Calculated properties

Task: estimate the r2SCAN meta-GGA result for Rh (fcc) sigma-9 (114)[1-10] symmetric tilt boundary containing Ag (one solute per 1.23 nm² of GB, occupying the most loosely packed Rh site) (remark: this method missed its lab check).
Answer: E_seg relative to a substitutional site in bulk Rh (negative if bound) -0.80 eV

Q: What does r2SCAN meta-GGA give for Ag at the Rh(111)/3C-SiC(111) coincidence interface with Si-terminated SiC (on the most strongly compressed Rh site, 0.75 nm²/solute, 4:3 matched surface cells, rotated 30°, SiC strained by 0.7%/0.7%) (remark: not checked against measurements; an idealized interface, with no sites tried inside the SiC)?
A: The E_seg relative to a substitutional site in bulk Rh (negative if bound) is -0.09 eV.

Task: estimate the r2SCAN meta-GGA result for Co at the coincidence interface of Rh(111) with N-terminated WC-type TaN(0001) (substituting for Rh 0.8 Å from the interface plane, one solute atom per 1.00 nm², matched at 16:13 surface cells, rotated by 13.9°, TaN strained by 1.5% and 1.5%) (remark: not checked against measurements; an idealized interface, with no sites tried inside the TaN).
Answer: E_seg relative to a substitutional site in bulk Rh (negative if bound) -0.36 eV

Q: What does r2SCAN meta-GGA give for Ta at the Rh(111)/TiN(111) coincidence interface with N-terminated TiN (on the most strongly compressed Rh site, 1.00 nm²/solute, 16:13 matched surface cells, rotated 13.9°, TiN strained by -0.4%/-0.4%) (remark: not checked against measurements; an idealized interface, with no sites tried inside the TiN)?
A: The E_seg relative to a substitutional site in bulk Rh (negative if bound) is -0.62 eV.

Task: estimate the r2SCAN meta-GGA result for zirconium at the coincidence-lattice interface of rhodium (111) with the oxygen-terminated (0001) face of α-quartz SiO2 (on the most loosely packed Rh site, 0.81 nm²/solute, 13:4 matched surface cells, rotated 13.9°, SiO2 strained by -1.5%/-1.5%) (remark: not checked against measurements; an idealized interface, with no sites tried inside the SiO2; the solute relaxes over 1 Å off that site).
Answer: E_seg relative to a substitutional site in bulk Rh (negative if bound) -1.99 eV

Task: estimate the RPBE result for Nb at the coincidence interface of Rh(111) with β-Si3N4(0001) (one solute atom per 1.56 nm², matched at 25:3 surface cells, rotated by 30°, Si3N4 strained by 2% and 2%) (remark: not checked against measurements; an idealized interface, with no sites tried inside the Si3N4).
Answer: segregation energy at the most stable site, relative to a substitutional site in bulk Rh (negative = favorable segregation) -0.52 eV

Q: What does RPBE give for Ni at the Rh(111)/bcc Ta(110) coincidence interface (solute coverage 1 atom per 0.75 nm², 6:5 coincidence cell, 19.5° rotation, Ta strained -0.4% and -2.4%) (remark: not checked against measurements; an idealized interface, with no sites tried inside the Ta)?
A: The segregation energy at the most stable site, relative to a substitutional site in bulk Rh (negative = favorable segregation) is -0.08 eV.